{"formula": "charge-compensated Ca-doped tetragonal Hf0.5Zr0.5O2 (P42/nmc) with Ca on 6.25% of cation sites and vacancies on 3.12% of O sites", "case": "epitaxially strained to the (001) plane of the polar phase at 0% biaxial strain, in its own lowest-energy orientation, single Hf15Zr15Ca2O62 SQS", "xc": "r2SCAN+rVV10", "remark": "the tetragonal cell is distorted, and is tetragonal only on average", "mean of the two in-plane normal stresses (positive in tension) [GPa]": 1.2}
{"formula": "polar orthorhombic (Pca21) ZrO2 with Ti on 12.5% of the cation sites", "case": "(111) film at 0% biaxial strain, one quasi-random Zr28Ti4O64 cell", "xc": "r2SCAN+rVV10", "mean of the two in-plane normal stresses (positive in tension) [GPa]": -0.4}